{"formula": "HfCoGe2", "sg": "P4/nmm", "xc": "DFT (PBEsol)", "energy of formation [eV per atom]": -0.57}
{"formula": "Sn2Cd2S3Se", "sg": "Pmm2", "xc": "DFT (PBEsol)", "energy of formation [eV per atom]": -0.32}
{"formula": "Ge7C", "sg": "Pmm2, #25", "xc": "OFR2", "remark": "doubtful: it includes the strain energy of another functional's geometry", "energy of formation [eV per atom]": 0.24}
{"formula": "ordered SnS0.5Se0.5", "sg": "P4/mmm, #123", "xc": "rSCAN", "energy of formation [eV per atom]": -0.40}
{"formula": "BaSc2Te4O12", "sg": "P-1", "xc": "DFT (PBEsol)", "energy of formation [eV per atom]": -2.02}
{"formula": "Ag3TlGa2Se6", "sg": "C2/m", "xc": "DFT (PBEsol)", "energy of formation [eV per atom]": -0.24}
{"formula": "Cd2HgSe2Te", "sg": "P3m1", "xc": "WC", "remark": "doubtful: it includes the strain energy of another functional's geometry", "energy of formation [eV per atom]": -0.34}
{"formula": "CuPt2", "sg": "Fd-3m, #227", "xc": "PET-OMAD-S (machine-learned potential)", "energy of formation [eV per atom]": 0.27}
{"formula": "VFeP2O8F2", "sg": "P-1, #2", "xc": "DFT (PBEsol)", "energy of formation [eV per atom]": -2.18}
{"formula": "Sn2SiSe3S", "sg": "Cm", "case": "Cm order with 33% unlike pairs", "xc": "DFT (LDA)", "remark": "doubtful: it includes the strain energy of another functional's geometry", "energy of formation [eV per atom]": -0.40}
{"formula": "AuPt3", "sg": "Cmmm, #65", "xc": "LAK", "remark": "doubtful: it includes the strain energy of another functional's geometry", "energy of formation [eV per atom]": 0.08}
{"formula": "In4SiGeS10", "sg": "P1", "xc": "hybrid DFT (HSE06)", "remark": "doubtful: it includes the strain energy of another functional's geometry", "energy of formation [eV per atom]": -0.53}
{"formula": "MgHgTe2", "sg": "Pmn21", "xc": "DFT (r2SCAN)", "energy of formation [eV per atom]": -0.61}
{"formula": "Mg2GeTe4", "sg": "I-42m, #121", "xc": "DFT (r2SCAN)", "energy of formation [eV per atom]": -0.59}
{"formula": "V3TeSe5", "sg": "Cm, #8", "xc": "r2SCAN+D3(BJ)", "remark": "doubtful: a missing or small moment may come from starting with too little spin, or none", "energy of formation [eV per atom]": -0.74}
{"formula": "CuZn5", "sg": "P4/mmm, #123", "xc": "MACE-MPA-0 (machine-learned potential)", "energy of formation [eV per atom]": -0.02}
{"formula": "AlB2N3", "sg": "P63/m, #176", "xc": "r2SCAN+rVV10", "energy of formation [eV per atom]": -1.18}
{"formula": "Au2Rb2SeS5", "sg": "C2, #5", "xc": "TPSS", "remark": "doubtful: it includes the strain energy of another functional's geometry", "energy of formation [eV per atom]": -0.42}
{"formula": "FeCo2Ni2Pt", "sg": "Cm", "xc": "DFT (PBEsol)", "energy of formation [eV per atom]": -0.07}
{"formula": "Tl4SiC4", "sg": "P63mc, #186", "xc": "DFT (r2SCAN)", "energy of formation [eV per atom]": 1.36}
{"formula": "Al6CuRu5", "sg": "Cmmm, #65", "xc": "PET-OMat-S (machine-learned potential)", "energy of formation [eV per atom]": -0.62}
{"formula": "PtIrNi2Al4", "sg": "Amm2", "xc": "TM", "remark": "doubtful: it includes the strain energy of another functional's geometry", "energy of formation [eV per atom]": -0.77}
{"formula": "CdAg2SiS2Se2", "sg": "C2, #5", "xc": "PET-OMat-S (machine-learned potential)", "energy of formation [eV per atom]": -0.41}
{"formula": "Ag4Au5Zn", "sg": "P2/m", "xc": "hybrid DFT (HSE06)", "energy of formation [eV per atom]": -0.10}